With r²SCAN, we obtain for tungsten on the gallium site with added hydrogen near the interface of a-SiO$_{2}$ on a-InGaZnO$_{4}$ (in the amorphous InGaZnO$_{4}$, 0.3 Å away from interface 1) (remark: one site in one model; one charge is only metastable; the passivant doesn't stay bonded at the defect; includes a wider rearrangement of the stack; its depth differs with its charge; not checked against measurements) a thermodynamic charge-state transition energy (+2/+1) measured from the valence band top of amorphous InGaZnO$_{4}$ of 2.67 eV and a thermodynamic charge-state transition energy (+2/0) measured from the valence band top of amorphous InGaZnO$_{4}$ of 2.53 eV. With TASK, we obtain for O interstitial near the amorphous HfO$_{2}$/amorphous InGaZnO$_{4}$ interface (distance 3.8 Å into a-HfO$_{2}$ from interface 1, bonding: 3 Hf (q = +2), 1 Ga + 2 Hf + 1 In (q = -2)) (remark: one site in one model; a metastable level in HSE06; the defect moves or rebonds away from this site; not converged with the cell's size; the same calculation in HSE06 missed its lab check) a thermodynamic charge-state transition energy (+2/+1) measured from the valence band top of amorphous InGaZnO$_{4}$ of 1.04 eV.